Crystal, Case, Method, Remark, Highest harmonic wavenumber of H [cm-1], Bader charge of H [e]
an O vacancy holding one H in amorphous InGaZnO4 of low density (4.75 g/cm³), "charge +1, with H bonded to Ga at 1.73 Å, Ga at 1.75 Å, and 2.62 Å from the nearest O", r²SCAN, a learned potential made the glass; this method's wavenumbers just missed their lab check, 1448, -0.48